Simulation summary

1. a-In-Zn-O (cation ratio In:Zn = 5:1), O atom (bonded to 4 In; 2.61 Å from the defect) at interstitial H (charge -1; as H on metal; nearest metals In at 1.8 Å, In at 2.2 Å, In at 2.8 Å, In at 3.0 Å and In at 3.3 Å): LAK on r²SCAN geometries (remark: such values missed their lab check; a learned potential made the glass; the structure isn't a minimum in HSE06; usually not the lowest form at this charge) quadrupole coupling C_Q of ¹⁷O 2.95 MHz
2. amorphous indium gallium zinc oxide with an atomic ratio of In:Ga:Zn = 1:3:6, O atom (bonded to 4 Zn; 2.89 Å from the defect) at an O vacancy with one H 3.6 Å away (charge -1; as H on metal; the missing O was bonded to 4 Zn; the metals nearest to the vacant site are Zn at 1.6 Å, In at 1.6 Å, Zn at 1.9 Å, Zn at 3.3 Å and Zn at 3.5 Å): r²SCAN (remark: such values missed their lab check; a learned potential made the glass; metals trap two of the electrons, and in HSE06 such forms are almost never as stable as charge +1) quadrupole coupling C_Q of ¹⁷O 2.25 MHz, field-gradient asymmetry η 0.74
3. amorphous Ga-Zn oxide (Ga:Zn = 1:1), O atom (bonded to 1 Ga and 3 Zn; 3.19 Å from the defect) at an O vacancy (charge +2; the missing O was bonded to 1 Ga and 3 Zn; nearest metals Ga at 2.1 Å, Zn at 2.7 Å, Zn at 2.8 Å, Zn at 2.9 Å and Ga at 3.2 Å): HSE06 on r²SCAN geometries (remark: such values missed their lab check; a learned potential made the glass; includes a lasting rearrangement of the glass) quadrupole coupling C_Q of ¹⁷O 2.28 MHz
4. a-In-Zn-O (cation ratio In:Zn = 1:1), O atom (bonded to 3 In and 1 Zn; 2.87 Å from the defect) at an O vacancy holding one H (charge +1; as H on metal; the missing O was bonded to 3 In and 1 Zn; nearest metals Zn at 1.8 Å, In at 2.2 Å, In at 2.3 Å, In at 2.8 Å and In at 2.9 Å): LAK on r²SCAN geometries (remark: such values missed their lab check; a learned potential made the glass) quadrupole coupling C_Q of ¹⁷O 1.00 MHz
5. a-Ga-Zn-O (cation ratio Ga:Zn = 1:5), O atom (bonded to 1 Ga and 3 Zn; to 1 Ga and 2 Zn without the defect; 3.43 Å from the defect) at interstitial H (charge -1; as a hydroxyl; nearest metals Zn at 2.4 Å, Zn at 2.6 Å, Zn at 2.7 Å, Zn at 2.7 Å and Zn at 2.7 Å): LAK on r²SCAN geometries (remark: such values missed their lab check; a learned potential made the glass; metals trap two of the electrons, and in HSE06 such forms are almost never as stable as charge +1; includes a lasting rearrangement of the glass) quadrupole coupling C_Q of ¹⁷O -3.16 MHz
6. amorphous indium gallium zinc oxide with an atomic ratio of In:Ga:Zn = 1:4:1, O atom (bonded to 1 In and 2 Ga; 2.82 Å from the defect) at an O vacancy (charge +2; the missing O was bonded to 2 Ga and 1 Zn; nearest metals Ga at 2.0 Å, Ga at 2.3 Å, Ga at 2.6 Å, Zn at 2.7 Å and In at 3.4 Å): r²SCAN (remark: such values missed their lab check; a learned potential made the glass; includes a lasting rearrangement of the glass) quadrupole coupling C_Q of ¹⁷O 6.09 MHz, field-gradient asymmetry η 0.47
7. a-Ga-Zn-O (cation ratio Ga:Zn = 2:1), O atom (bonded to 2 Ga and 1 Zn; 3.08 Å from the defect) at interstitial H (charge -1; as a hydroxyl; nearest metals Zn at 2.3 Å, Ga at 2.4 Å, Ga at 2.5 Å, Zn at 2.6 Å and Ga at 3.3 Å): LAK on r²SCAN geometries (remark: such values missed their lab check; a learned potential made the glass; it may ionize in a larger cell; metals trap two of the electrons) quadrupole coupling C_Q of ¹⁷O 5.73 MHz
8. amorphous indium gallium zinc oxide with an atomic ratio of In:Ga:Zn = 1:1:2, O atom (bonded to 2 In and 2 Zn; 3.22 Å from the defect) at an O vacancy (charge +2; the missing O was bonded to 2 In and 2 Zn; nearest metals Zn at 2.3 Å, In at 2.3 Å, In at 2.3 Å, Zn at 2.8 Å and Zn at 3.2 Å): r²SCAN (remark: such values missed their lab check; a learned potential made the glass) quadrupole coupling C_Q of ¹⁷O 1.80 MHz, field-gradient asymmetry η 0.59